Crystal; Space group; Case; Method; Result
hexagonal Sn₃Rh₆SrAs; P-6m2; -; PET-OMAD-S (machine-learned potential); min. optical phonon freq. at Γ (imag. as negative) 85.52 cm⁻¹
tetragonal BiNi₃; I4/mmm; -; PET-OMat-S (machine-learned potential); min. optical phonon freq. at Γ (imag. as negative) 90.44 cm⁻¹
tetragonal Ag₃TiZr₂; P4/mmm; -; SevenNet-l3i5 (machine-learned potential); min. optical phonon freq. at Γ (imag. as negative) 58.71 cm⁻¹
tetragonal ordered Ga₀.₂Al₀.₈P₀.₈As₀.₂; I-4; -; GFN1-xTB (tight binding); min. optical phonon freq. at Γ (imag. as negative) 106.4 cm⁻¹
tetragonal CuPdTa₄; P4/mmm; -; GGA-PBEsol; min. optical phonon freq. at Γ (imag. as negative) 54.04 cm⁻¹
hexagonal MgTi₄SiC₂; P-6m2; -; PET-OMAD-S (machine-learned potential); min. optical phonon freq. at Γ (imag. as negative) 88.74 cm⁻¹
rhombohedral Sn₄CuNi₂; R-3m; -; GGA-PBEsol; min. optical phonon freq. at Γ (imag. as negative) 72.10 cm⁻¹
tetragonal CHN; -; external pressure of 1 GPa; r2SCAN+D3(BJ); min. optical phonon freq. at Γ (imag. as negative) 244.8 cm⁻¹
triclinic C₄H₆O₂Se₂; P-1; -; rVV10; min. optical phonon freq. at Γ (imag. as negative) 46.01 cm⁻¹
kesterite-type SnHgCu₂Se₄; -; -; PET-MAD-S 1.6 (machine-learned potential); min. optical phonon freq. at Γ (imag. as negative) 39.88 cm⁻¹
triclinic C₅H₅N₃O; P-1; external pressure of 2 GPa; HSE06+D3(BJ); min. optical phonon freq. at Γ (imag. as negative) 62.50 cm⁻¹
Pd6Se; R-3m; -; GGA-PBEsol; "min. optical phonon freq. at Γ (imag. as negative) 58.72 cm⁻¹; optical reflectivity at a wavelength of 589 nm 64.68 %; n at 589 nm 2.540; optical extinction coefficient at a wavelength of 589 nm 4.029; n at 193 nm 1.334; optical extinction coefficient at a wavelength of 193 nm 1.771"